According to transition-state theory on optB88-vdW//r2SCAN+rVV10 (no better than guessing on published processes), the initial uptake of tetrakis(dimethylamido)hafnium after the inhibitor 3-hexyne (100 Pa; a layer with a one-molecule gap in each cell wherever it stays) on bare W(110) versus amorphous Si3N4 with 4.3 NH2 and 4.3 NH per nm² (precursor at 10 Pa) (remark: r2SCAN+rVV10 missed its lab check on sticking probabilities; first steps on ideal surfaces, not a film's selectivity; one patch of a glass that a learned potential made; the slab has a lower form; this approach missed its lab check on selectivity; uptake on W(110) is rough) has a log10 of the uptake rate on W(110) over that on Si3N4 (150 °C) of -7.5, a log10 of the uptake rate on W(110) over that on Si3N4 (250 °C) of -6.4 and a log10 of the uptake rate on W(110) over that on Si3N4 (350 °C) of -5.4.